Computed values

crystal  symmetry  system  theory  remark  mean Fermi velocity vF [×10⁵ m/s]
Zr5RuSb3  P63/mcm  r2SCAN structure  r2SCAN + SOC  -  2.53
ZrRhP  Pnma, #62  crystal structure from r2SCAN, cell edges b, a, c in order of increasing length  r2SCAN + SOC  its Fermi surface is small, so slight doping could change this greatly  3.03
Cs2In3  I4/mmm, #139  cell and coordinates from the r²SCAN meta-GGA  r2SCAN meta-GGA  its Fermi surface is small, so slight doping could change this greatly; it has a gap, or nearly one, in some functional, so may be no metal  4.44
TiIrSi  Pnma, #62  crystal structure from r2SCAN, cell edges b, a, c in order of increasing length  HSE06 hybrid DFT  -  2.79
Li2Pd  P6/mmm, #191  cell and coordinates from the r²SCAN meta-GGA  r2SCAN meta-GGA  the lattice has imaginary phonons at 295 K in one or more functionals  9.56
CsCu4Se3  P4/mmm, #123  cell and coordinates from the r²SCAN meta-GGA  DFT (PBEsol)  -  3.09
alpha-ZrSi  Pnma  r2SCAN structure, axes b < c < a  r2SCAN + SOC  -  5.07
TaNi2Te3  P21/m, #11  crystal structure from r2SCAN, cell edges b, a, c in order of increasing length  r2SCAN meta-GGA  without dispersion, so weakly bound layers or chains may lie too far apart  3.25
B19 MoIr  -  crystal structure from r2SCAN, cell edges b, a, c in order of increasing length  LAK  -  6.79
Li2AgSn2  I41/amd, #141  cell and coordinates from the r²SCAN meta-GGA  r2SCAN meta-GGA  -  8.95
δ-Ni3Sb  -  relaxed using the r2SCAN functional, a the shortest axis and b the longest  LAK  -  4.55
Pd5AgP  P4/mmm, #123  cell and coordinates from the r²SCAN meta-GGA  DFT (PBEsol)  -  6.01
Pd5TlAs  P4/mmm, #123  cell and coordinates from the r²SCAN meta-GGA  r2SCAN + SOC  -  6.86
BaPtSn3  I4mm, #107  cell and coordinates from the r²SCAN meta-GGA  r2SCAN meta-GGA  -  7.91
Hf2PdH2  I4/mmm, #139  cell and coordinates from the r²SCAN meta-GGA  LAK  -  4.55
maslovite (BiPtTe)  -  cell and coordinates from the r²SCAN meta-GGA  LAK  without dispersion, so weakly bound layers or chains may lie too far apart  5.94
ScGe  Cmcm, #63  at the r2SCAN equilibrium geometry, lattice constants ordered c < a < b  DFT (PBEsol)  -  4.74
ScZn2  P63/mmc, #194  cell and coordinates from the r²SCAN meta-GGA  DFT (PBEsol)  -  2.88
C15 LuRh2  Fd-3m, #227  cell and coordinates from the r²SCAN meta-GGA  LAK  -  4.63
L12 Pt3Sn  -  cell and coordinates from the r²SCAN meta-GGA  DFT (PBEsol)  the lattice has imaginary phonons at 295 K in one or more functionals  3.41
YCoSi2  Cmcm  r2SCAN structure, axes c < a < b  LAK  -  5.78
Zr2Ni2Sn  P42/mnm, #136  cell and coordinates from the r²SCAN meta-GGA  r2SCAN meta-GGA  -  2.96
SrPtGe  P213, #198  cell and coordinates from the r²SCAN meta-GGA  LAK  -  6.33
YMgTl  P-62m, #189  cell and coordinates from the r²SCAN meta-GGA  r2SCAN + SOC  -  3.88